| compound | space group | system | theory | remark | result |
|---|---|---|---|---|---|
| S-phase MgCuAl2 | - | neutral point defect V_Al, vs. pure elements, 32 atoms/cell | DFT (PBE) | doubtful: it includes the strain energy of another functional's geometry | E_form 1.65 eV |
| triclinic ordered Mg0.25Zn0.75Cl2 | P1, #1 | - | GLLB-SC | - | computed max. energy gap near E_F 7.253 eV; computed energy of the lowest unoccupied state relative to the highest occupied state 7.253 eV |
| fluorite CdF2 | Fm-3m | (110) surface, 3.8 Å film | PET-MAD-S 1.6 (machine-learned potential) | - | surface formation energy 0.60 J/m2 |
| monoclinic MoSSe | Cm, #8 | atomically thin sheet, 1 ML | r2SCAN+D3(BJ) | - | electron affinity χ 4.11 eV |
| Sb3GaSe4Te2 | - | atomically thin sheet | BLYP | doubtful | ionization energy 4.54 eV |
| tetragonal HfNi2Si2 | I4/mmm, #139 | (100)-oriented surface, 5.6 Å thick | r2SCAN meta-GGA | - | surface formation energy 2.41 J/m2 |
| Ca3AsPO8 | R3m | - | SevenNet-l3i5 (machine-learned potential) | doubtful: the cell and its end members may not have kept one structure | ΔH_mix relative to Ca3P2O8 (R-3m) and Ca3As2O8 (R-3m) 10.93 meV atom⁻¹ |
| tetragonal ordered In0.5Al0.5N | I-42d, #122 | - | PET-MAD-S 1.6+D3(BJ) (machine-learned potential) | - | atomic volume 12.6 Å³ per atom |
| rhombohedral Cu3NbSeS3 | R3m, #160 | - | DFT (PBE) | - | K_0 38 GPa |
| monoclinic ordered Si0.75Ge0.25O2 | C2, #5 | point defect B_Si (site 1 of 2), 1 out of 12 | DFT (PBE) | - | total spin moment m_s of the cell 1 μB; maximum local spin moment 0.307 μB |
| monoclinic BiSbSeTe2 | C2/m, #12 | - | PBE+D4 | - | atomic volume 31.1 Å³ per atom |
| SnGe2Si2 | Cm | Al substituting for Si (site 3 of 4), 1 in 12 | PW91 | - | computed energy of the lowest unoccupied state relative to the highest occupied state 0.000 eV |
| orthorhombic SrCu2O2 | Fddd, #70 | point defect Ag_Sr, 1 out of 6 | DFT (PBE) | - | substitution energy E_sub 5.10 eV |
| NiCu6 | C2/m | (100) surface, 4.2 Å film | DFT-LDA | doubtful: it includes the strain energy of another functional's geometry | surface formation energy 2.03 J/m2 |
| Ti8Mn4Be3Os | Pm-3m | - | DFT (PBE) | - | density of states within about 0.4 eV of the Fermi energy 0.729 states/eV per atom; VRH shear modulus G 56.57 GPa; Young's modulus (Voigt–Reuss–Hill average) 152.3 GPa; ΔH_mix relative to Ti2MnOs (Fm-3m) and Ti2MnBe (Fm-3m) 14.33 meV atom⁻¹; ν_H 0.346; v_L (polycrystal) 6.144 km/s |
| tetragonal Li3Cl2I | I4/mmm, #139 | - | DFT-LDA | - | lowest ω_opt(Γ) (< 0 if imaginary) -98.86 cm-1; mean clamped-ion dielectric constant 3.560; n_avg (long-wavelength limit, mean over directions) 1.887; optical anisotropy Δn (n_e − n_o) -0.058 |
| HfSn3Si2Ge2O16 | Pmm2 | - | vdW-DF-cx | - | conduction-band effective mass 0.26 mₑ |
| monoclinic InGa2Al3As5P | Cm, #8 | - | PET-OMat-S (machine-learned potential) | - | K_0 63 GPa |
| monoclinic ordered Hf0.5Zr0.5N | C2/m, #12 | point defect C_N (next to 2 Hf and 4 Zr), 25% C-doped | r2SCAN meta-GGA | - | density of states within about 0.4 eV of the Fermi energy 0.268 states/eV per atom |
| Nb5MoN6 | P-6m2 | - | revPBE | doubtful: it includes the strain energy of another functional's geometry | formation energy -0.98 eV per atom |
| Rb2CaH4 | - | (001)-oriented slab, thickness: approx. 15 Å | HSE06 hybrid DFT | - | computed minimum direct band gap 4.301 eV |
| Sn3ZnO4 | - | atomically thin sheet | r2SCAN meta-GGA | doubtful | ionization energy 5.16 eV |
| WMoSeTe3 | P3m1 | V substituting for Mo, 1 in 4 | rev-vdW-DF2 | - | lattice constant a 3.490 Å; unit cell dimension c 13.63 Å; average bond length at the dopant site (6 nearest neighbors) 2.604 Å; volumetric strain based on volume per atom -0.613 % |
| trigonal TiSi3C4 | P3m1, #156 | point defect P_C (site 4 of 4), 1 out of 16 | vdW-DF-cx | - | computed max. energy gap near E_F 0.985 eV; computed energy of the lowest unoccupied state relative to the highest occupied state 0.000 eV |